Calculated properties

formula, case, functional, remark, result
"near-interface V_N, Si3N4 on the polar faces of GaN", "5.1 Å into the amorphous Si3N4 from interface 1, the Ga face, (0001), of GaN against Si3N4, at a site bonded to 3 Si", HISS, one site in one model; includes a wider rearrangement of the stack; the same calculation in HSE06 missed its lab check, effective correlation energy U for defect charge q = 0 0.60 eV
N on O's site in amorphous Ga-Zn oxide (Ga:Zn = 1:5), "at an O site originally bonded to Ga at 1.80 Å, Zn at 1.89 Å, Zn at 1.98 Å", HSE06 (relaxed in HSE06), "a learned potential made the glass; not checked against measurements, and a related check on crystals missed; one site in one model", U_eff 1.22 eV